Simulation summary

crystal & space group & theory & volume [Å3/atom] \\
\hline
Cs4NaPu3Br12 & C2/m, monoclinic & r2SCAN+U & 40 \\
LaCeI4 & P2/m, monoclinic & r2SCAN+rVV10 & 40 \\
CsBiFeCl6 & C2 & r2SCAN+U+rVV10 & 34 \\
Hf2TaPd & P4/mmm & r2SCAN & 19 \\